Simulation summary

substitutional Se on the site of a threefold N with three Ga neighbours, near an interface of SiO$_{2}$ on polar GaN, 1.0 Å into the GaN from interface 2, the N face, (000-1), of GaN against SiO2 by hybrid DFT (HSE06) (remark: one site in one model; a metastable level; this method missed its lab check) → thermodynamic charge transition level ε(+1/0) referenced to the GaN valence band maximum 0.23 eV
F-decorated N vacancy near the interface of Al$_{0.25}$Ga$_{0.75}$N grown pseudomorphically on GaN(0001), 1.0 Å into the Al0.25Ga0.75N from interface 1, the Ga face, (0001), of GaN against Al0.25Ga0.75N by hybrid DFT (HSE06) (remark: one site in one model; a metastable level; this method missed its lab check) → thermodynamic charge transition level ε(+2/+1) referenced to the GaN valence band maximum 2.96 eV, thermodynamic charge transition level ε(+1/0) referenced to the GaN valence band maximum 2.52 eV